Simulation summary

Compound & Case & Functional & Remark & Result \\
\hline
methylated amorphous SiO2 with 2.8 × 10¹⁴ Si-CH3/cm² and 1.4 × 10¹⁴ OH/cm² (SiOCH model) & SnCl4 adsorbed, surface cell area 1.45 nm² & r2SCAN+rVV10 & not checked against measurements; one patch of a glass that a learned potential made; the slab may have a lower form & adsorption energy for molecular (undissociated) adsorption, negative if favourable -0.58 eV \\
CH2CO(ads) → CH2(ads) + CO(ads) on Mo(110) & - & optB88-vdW//rev-vdW-DF2 & not checked against measurements & ΔE_rxn (species adsorbed separately) 0.04 eV \\